We ran DFT (PBEsol) on the band of the rock of SiH2 bonded to C and Si (mixed with the motion of the slab's own bonds; one mode per cell) at the reacting site before the step SiH2CH3* → SiH* + CH4(g) (at two bonded surface atoms (Si-SiH2CH3 and Si-H)) on H-terminated Si(110) (apart from the reaction site) (1.3 nm² surface cell) (remark: not checked against measurements; less sure, as it couples to atoms that were held; rough, from few k-points) and found that its per-cell infrared absorption intensity summed over x and y in the surface plane is 0.9 km/mol.

We ran DFT (PBEsol) on the band of the symmetric C-H stretch of CH2 bonded to two C (mixed with the symmetric C-H stretch of CH3 bonded to O; one mode per cell) at the reacting site after the step O-H* + Si(nPr)(OMe)3 → O-Si(nPr)(OMe)2* + MeOH on amorphous SiO2 with 4.1 OH per nm² (1.5 nm² cell) (remark: not checked against measurements; one small patch, and a learned potential made the glass; the product may have lower forms) and found that its out-of-plane IR intensity per cell is 6.7 km/mol.